dicobalt carbide in Pbcn, No. 60 by PBEsol+DMFT -> largest local d moment surviving at long times in the paramagnet 0.234 μ_B, highest instantaneous on-site magnetic moment of the d electrons 1.451 μ_B, effective mass enhancement 1.578
MoO2 in Pa-3 by PBEsol+DMFT -> largest local d moment surviving at long times in the paramagnet 1.521 μ_B, highest instantaneous on-site magnetic moment of the d electrons 2.102 μ_B, effective mass enhancement 3.938
Zr2V2CN3 in Cmmm, No. 65, using the Ti2V2CN3 cell parameters by PBEsol+DMFT -> largest local d moment surviving at long times in the paramagnet 0.346 μ_B, highest instantaneous on-site magnetic moment of the d electrons 1.763 μ_B, effective mass enhancement 1.404
CuAlF6 in P-3, No. 147, -0.8% (0001) biaxial strain by PBEsol+DMFT -> largest local d moment surviving at long times in the paramagnet 1.805 μ_B, highest instantaneous on-site magnetic moment of the d electrons 1.850 μ_B
SrFeN2 in Cmce, No. 64 by PBEsol+DMFT -> largest local d moment surviving at long times in the paramagnet 0.650 μ_B, highest instantaneous on-site magnetic moment of the d electrons 1.974 μ_B, effective mass enhancement 1.614
Nb3VAs4Te4 in C2, at 6 GPa by PBEsol+DMFT -> largest local d moment surviving at long times in the paramagnet 1.474 μ_B, highest instantaneous on-site magnetic moment of the d electrons 2.285 μ_B
La3TiAl2O9 in P-3m1, No. 164, at p = 3 GPa by PBEsol+DMFT -> largest local d moment surviving at long times in the paramagnet 0.895 μ_B, highest instantaneous on-site magnetic moment of the d electrons 1.361 μ_B
HfV2C2 in R-3m, No. 166 by PBEsol+DMFT -> largest local d moment surviving at long times in the paramagnet 0.116 μ_B, highest instantaneous on-site magnetic moment of the d electrons 1.756 μ_B, effective mass enhancement 1.198
FeRh4AgGa2 in P4/mmm, No. 123 by PBEsol+DMFT -> largest local d moment surviving at long times in the paramagnet 2.993 μ_B, highest instantaneous on-site magnetic moment of the d electrons 3.127 μ_B
Mn2Fe3Pt3 in R-3m, on the lattice of Mn2Fe3Co3 by PBEsol+DMFT -> largest local d moment surviving at long times in the paramagnet 1.026 μ_B, highest instantaneous on-site magnetic moment of the d electrons 2.030 μ_B, effective mass enhancement 1.683
Zr2CrWTa4C8 in P-1, +3% biaxial strain in the (001) plane, other dimensions held by PBEsol+DMFT -> largest local d moment surviving at long times in the paramagnet 2.098 μ_B, highest instantaneous on-site magnetic moment of the d electrons 2.686 μ_B
Hf3TiPt6 in Amm2, No. 38 by PBEsol+DMFT -> largest local d moment surviving at long times in the paramagnet 0.118 μ_B, highest instantaneous on-site magnetic moment of the d electrons 1.552 μ_B, effective mass enhancement 1.040
L12 Mn3Ge in Pm-3m, No. 221, +1.6% (111) biaxial strain by PBEsol+DMFT -> largest local d moment surviving at long times in the paramagnet 2.995 μ_B, highest instantaneous on-site magnetic moment of the d electrons 3.304 μ_B
TiMoS2Te2 in P-6m2, No. 187, using the ZrMoS2Te2 cell parameters by PBEsol+DMFT -> largest local d moment surviving at long times in the paramagnet 0.199 μ_B, highest instantaneous on-site magnetic moment of the d electrons 1.792 μ_B, effective mass enhancement 1.171
YCo2B2 in I4/mmm, No. 139, using the YCo2P2 cell parameters by PBEsol+DMFT -> largest local d moment surviving at long times in the paramagnet 0.179 μ_B, highest instantaneous on-site magnetic moment of the d electrons 1.441 μ_B, effective mass enhancement 1.268
Cs2NaMnH6 in P-3m1, +3% biaxial strain in the (0001) plane, other dimensions held by PBEsol+DMFT -> largest local d moment surviving at long times in the paramagnet 2.250 μ_B, highest instantaneous on-site magnetic moment of the d electrons 2.527 μ_B
RuO2 in C2/m by PBEsol+DMFT -> largest local d moment surviving at long times in the paramagnet 0.697 μ_B, highest instantaneous on-site magnetic moment of the d electrons 1.747 μ_B, effective mass enhancement 1.629
Mn5Rh in Cmmm, No. 65 by PBEsol+DMFT -> largest local d moment surviving at long times in the paramagnet 3.511 μ_B, highest instantaneous on-site magnetic moment of the d electrons 3.681 μ_B
Sr2CoPt3Si4 in P-4m2 by PBEsol+DMFT -> largest local d moment surviving at long times in the paramagnet 0.576 μ_B, highest instantaneous on-site magnetic moment of the d electrons 1.477 μ_B, effective mass enhancement 1.449
D023 MnPd3 by PBEsol+DMFT -> largest local d moment surviving at long times in the paramagnet 4.119 μ_B, highest instantaneous on-site magnetic moment of the d electrons 4.196 μ_B
Mn3Ga in Pmm2, No. 25 by PBEsol+DMFT -> largest local d moment surviving at long times in the paramagnet 3.466 μ_B, highest instantaneous on-site magnetic moment of the d electrons 3.641 μ_B
Nb5Fe in P4/mmm, No. 123 by PBEsol+DMFT -> largest local d moment surviving at long times in the paramagnet 0.640 μ_B, highest instantaneous on-site magnetic moment of the d electrons 1.936 μ_B, effective mass enhancement 1.369
VBSe in R-3m, No. 166, using the NbBSe cell parameters by PBEsol+DMFT -> largest local d moment surviving at long times in the paramagnet 0.127 μ_B, highest instantaneous on-site magnetic moment of the d electrons 1.806 μ_B, effective mass enhancement 1.206
Co2Ga2Se5 in P-3m1, No. 164, at p = 4.5 GPa by PBEsol+DMFT -> largest local d moment surviving at long times in the paramagnet 0.856 μ_B, highest instantaneous on-site magnetic moment of the d electrons 1.546 μ_B, effective mass enhancement 3.184